Calculated properties

Ga-Zn-O in the amorphous phase (Ga:Zn at. ratio 1:2), O atom (bonded to 2 Ga and 2 Zn; 2.49 Å from the defect) at an O vacancy holding one H (charge -1; as H on metal; the missing O was bonded to 1 Ga and 3 Zn; nearest metals Ga at 1.7 Å, Zn at 1.9 Å, Zn at 2.1 Å, Zn at 2.3 Å and Ga at 3.5 Å) / HSE06 on r²SCAN geometries (remark: such values missed their lab check; a learned potential made the glass; metals trap two of the electrons, and in HSE06 such forms are almost never as stable as charge +1; the sign means little, as η is near 1) / C_Q (e²qQ/h) of ¹⁷O 2.19 MHz
In-Ga-Zn oxide (amorphous, 1:4:1 metal atomic ratio), O atom (bonded to 3 Ga; 2.85 Å from the defect) at an O vacancy (charge 0; the missing O was bonded to 1 In and 2 Ga; nearest metals Ga at 1.3 Å, In at 1.9 Å, Ga at 2.0 Å, Zn at 3.3 Å and Ga at 3.4 Å) / LAK on r²SCAN geometries (remark: such values missed their lab check; a learned potential made the glass) / C_Q (e²qQ/h) of ¹⁷O 5.51 MHz
Ga-Zn-O in the amorphous phase (Ga:Zn at. ratio 1:1), O atom (bonded to 2 Ga and 1 Zn at 1.87 to 1.95 Å), quenched, defect-free, sample ID 7 / r²SCAN with semicore states (remark: such values missed their lab check; a learned potential made the glass) / C_Q (e²qQ/h) of ¹⁷O 5.50 MHz
In-Zn-O in the amorphous phase (In:Zn at. ratio 5:1), O atom (bonded to 3 In; 3.28 Å from the defect) at interstitial H (charge -1; as H on metal; nearest metals In at 1.9 Å, In at 2.0 Å, Zn at 2.7 Å, In at 3.2 Å and In at 3.4 Å) / HSE06 on r²SCAN geometries (remark: such values missed their lab check; a learned potential made the glass; usually not the lowest form at this charge) / C_Q (e²qQ/h) of ¹⁷O 5.80 MHz
In-Ga-O in the amorphous phase (In:Ga at. ratio 1:2), O atom (bonded to 1 In and 2 Ga; 2.58 Å from the defect) at interstitial H (charge -1; as H on metal; nearest metals In at 1.9 Å, In at 2.0 Å, Ga at 3.2 Å, Ga at 3.2 Å and In at 3.5 Å) / HSE06 on r²SCAN geometries (remark: such values missed their lab check; a learned potential made the glass; usually not the lowest form at this charge; includes a lasting rearrangement of the glass) / C_Q (e²qQ/h) of ¹⁷O 5.01 MHz
In-Ga-O in the amorphous phase (In:Ga at. ratio 1:1), O atom (bonded to 3 In at 2.09 to 2.16 Å), quenched, defect-free, sample ID 5 / LAK on r²SCAN geometries (remark: such values missed their lab check; a learned potential made the glass) / C_Q (e²qQ/h) of ¹⁷O 4.29 MHz
In-Ga-Zn oxide (amorphous, 2:3:1 metal atomic ratio), O atom (bonded to 2 Ga and 1 Zn at 1.82 to 2.04 Å), quenched, defect-free, sample ID 6 / LAK on r²SCAN geometries (remark: such values missed their lab check; a learned potential made the glass) / C_Q (e²qQ/h) of ¹⁷O 5.07 MHz
amorphous In-Ga oxide (In:Ga = 2:1), O atom (bonded to 2 In and 1 Ga; 3.52 Å from the defect) at interstitial H (charge -1; as H on metal; nearest metals Ga at 1.8 Å, In at 1.9 Å, Ga at 2.5 Å, Ga at 2.9 Å and Ga at 3.1 Å) / DFT-r2SCAN (remark: such values missed their lab check; a learned potential made the glass; usually not the lowest form at this charge) / C_Q (e²qQ/h) of ¹⁷O 5.17 MHz / electric-field-gradient (EFG) asymmetry η 0.32